SbTaO4 (space group Cmc21) / r2SCAN+D3(BJ)-ATM / mean high-frequency relative permittivity 5.115 / long-wavelength refractive index n∞ averaged over polarisation directions 2.262; vs measured: SbTaO4 (stibiotantalite, Pna21): refractive index 2.39 (single crystal, at 589 nm, least principal value)
Co4LuYb (space group I-4m2, no. 119) / DFT-PBEsol / largest on-site spin moment 1.260 Bohr magnetons